Simulation summary

Calculations on La6CuAuAl6Si4 [P-62m] (+4.5% biaxial strain in the (0001) plane) with SevenNet-0 (machine-learned potential) yield an E_strained − E_unstrained of 15.89 meV per atom and a direction-averaged in-plane stress σ_ip (positive for tension) of 2.537 GPa.
Calculations on SnTi₂ZrTe₈ [P2] with rev-vdW-DF2 yield an electronic density of states near the Fermi level (within about 0.4 eV) of 0.492 states/eV per atom.
With MACE-MPA-0 (machine-learned potential), we obtain for VNb₂Ta₂C₅ [R3m] a volume per atom of 10.9 Å³/atom.
Calculations on CH₃F₂NOS [P-1] ((100)-plane biaxial strain: +2%) with r2SCAN+D3(BJ) yield an E_strained − E_unstrained of 0.454 meV per atom and a direction-averaged in-plane stress σ_ip (positive for tension) of 0.311 GPa.
Calculations on B₄P₃Bi [I-42m] with SOGGA11 yield a B_0 of 146 GPa.
Calculations on CuAlCo₅ [I4mm] ((001)-plane biaxial strain: -0.8%) with MACE-MPA-0 (machine-learned potential) yield a volume per atom of 11.4 Å³/atom.
With GGA-PBEsol, we obtain for wurtzite gallium monoarsenide ((11-20)-plane biaxial strain: -3%) a computed minimum direct band gap of 0.331 eV. Experiment gives unstrained GaAs (F-43m) a band gap of 1.43 eV (bulk).
Calculations on HgAu₂SiSeTe₃ [P1] (constrained to the Ag₂HgSiSeTe₃ lattice) with GGA-PBEsol (remark: doubtful: the gap is so narrow that the bands may be inverted) yield an orientationally averaged effective hole mass (harmonic average) of 0.429 m_0.